First-principles data

Cl2 adsorbed on bare bixbyite Y2O3(111), coverage 0.52 per nm², intact; r²SCAN+rVV10 (remark: at best metastable, as a reacted form is lower in r2SCAN+rVV10); closest bonding distance of adsorbate Cl to surface Y 2.75 Å; largest Cl-Cl bond length change upon adsorption 0.218 Å